Computed values

r²SCAN+rVV10 predicts that Y4SbSe3 in Cmmm has an Y 4d electron count per atom (filled states) of 2.2, a Sb 5s electron count per atom (filled states) of 1.5, an antimony 5s band centre (filled states only, Fermi level at zero) of -10.17 eV, a Sb 5p electron count per atom (filled states) of 3.9, an antimony 5p band centre (filled states only, Fermi level at zero) of -3.12 eV and a Se 4p electron count per atom (filled states) of 4.6.
r²SCAN+rVV10 predicts that Ca3AuSb2 in Pnma, orthorhombic has a PDOS(E_F) of calcium 3d orbitals per eV per atom of Ca of 0.31, a PDOS(E_F) of gold 5d orbitals per eV per atom of Au of 0.041, a PDOS(E_F) of antimony 5s orbitals per eV per atom of Sb of 0.009 and a PDOS(E_F) of antimony 5p orbitals per eV per atom of Sb of 0.14.
r²SCAN+rVV10 gives Rb2PdI2Cl2 in Pmm2, orthorhombic a Cl 3p electron count per atom (filled states) of 5.6 and a normalized first moment of the occupied Cl 3p projected density of states about the VBM of -2.68 eV.
r²SCAN+U gives BaSrCo2O6 in P-6m2 a Sr quadrupolar coupling magnitude of 43.0 MHz, a highest nuclear quadrupole resonance frequency of strontium of 7.15 MHz, an electric field gradient V_zz at Co of -12.8 ×10²¹ V/m², a η of the EFG at Co of 0.89, a Co quadrupolar coupling magnitude of 130 MHz and a highest nuclear quadrupole resonance frequency of cobalt of 25.6 MHz.
r²SCAN+rVV10 predicts that Ba2SeCl2 in P-3m1, trigonal has a hull distance of 36 meV per atom, an E_coh of 4.70 eV/atom and a ρ_calc of 4.18 g/cm^3.
r²SCAN gives Mg2RhAu4 in I4/mmm an ε″ (interband, 0.5 eV) of 54, an ε″ (interband, 0.75 eV) of 33, an ε″ (interband, 1 eV) of 30, an ε″ (interband, 1.25 eV) of 35, an ε″ (interband, 1.5 eV) of 30 and an ε″ (interband, 2 eV) of 16.
r²SCAN+rVV10 shifted to the HSE06 gap predicts that TlPb2Cl5 in P21/c, monoclinic has a direct absorption onset at α = 1 μm⁻¹ of 4.35 eV, a calculated E_onset − E_g of 0.17 eV, a direct absorption onset at α = 10 μm⁻¹ of 4.67 eV, an α_direct at λ = 589 nm of 0.00 per μm and a theoretical maximum power conversion efficiency of a 0.5 μm thick solar cell from direct absorption of 0.0 %.
r²SCAN+rVV10 predicts that AuGe2S2 in C2/m has a reflectivity at 450 nm of 37 %, a reflectivity at 550 nm of 37 %, a reflectivity at 633 nm of 37 % and a reflectivity at 650 nm of 37 %.
r²SCAN gives ordered SrPd2Sb1.5As0.5 in P-4m2, tetragonal a reflectivity at 450 nm of 24 %, a reflectivity at 550 nm of 56 %, a reflectivity at 633 nm of 64 % and a reflectivity at 650 nm of 65 %.
r²SCAN gives Ta5VC6 in C2/m, monoclinic a magnetic moment of 0.00 μB/atom.
r²SCAN predicts that SrMg2Au in Cmcm, orthorhombic has an ε″ (interband, 0.5 eV) of 82, an ε″ (interband, 0.75 eV) of 42, an ε″ (interband, 1 eV) of 29, an ε″ (interband, 1.25 eV) of 19, an ε″ (interband, 1.5 eV) of 16 and an ε″ (interband, 2 eV) of 12.
r²SCAN+rVV10 gives Cs4CaSn3Br12 in Im-3m, cubic an energy separation between the two highest valence bands of 1.45 eV.
r²SCAN gives CoAl4 in Cmmm, orthorhombic a K_0 of 118 GPa.
r²SCAN predicts that Li2VO2(PO4) in Pna21, orthorhombic has an effective mass of electrons of 10.00 m₀.
r²SCAN gives Fe2ZnAl3 in P4/mmm, tetragonal a plasma energy ħω_p of 3.51 eV, a root-mean-square Fermi velocity of 4.04 ×10⁵ m/s, a ρ_0 × λ of 17.1 ×10⁻¹⁶ Ω m², a ħω_p,min of 1.74 eV, a maximum Drude plasma frequency of 4.11 eV and a best-axis ρλ of 12.6 ×10⁻¹⁶ Ω m².
r²SCAN predicts that Hf4Rh7Ge6 in Im-3m, cubic has a K_0 of 196 GPa.